First-principles data

formula, system, theory, remark, ¹⁷O NMR quadrupolar coupling parameter C_Q [MHz]
amorphous In-Ga-Zn oxide (In:Ga:Zn = 5:1:3), "O atom (bonded to 4 In; 3.73 Å from the defect) at an O vacancy holding two H (charge +2; as one H on metal and a hydroxyl; the missing O was bonded to 3 In and 1 Zn; nearest metals In at 2.0 Å, In at 2.5 Å, In at 2.6 Å, Zn at 2.6 Å and In at 3.6 Å)", LAK on r²SCAN geometries, such values missed their lab check; a learned potential made the glass, 2.24